Ga3As2Sb (space group I-4m2) was studied in PET-OMAD-S (machine-learned potential), where its formation energy equals -0.23 eV per atom.

TaRhCu2 (space group P4/mmm) was studied in WC (remark: doubtful: it includes the strain energy of another functional's geometry), where its formation energy equals -0.01 eV per atom.